First-principles data

HSE predicts that cesium magnesium sulfide (Cs2MgS2) [Ibam] has an E_f of -1.40 eV per atom. r²SCAN+rVV10 gives a (116) slab of gallium lead telluride (Ga2PbTe) [I-42d] a surface energy of 0.50 J m⁻².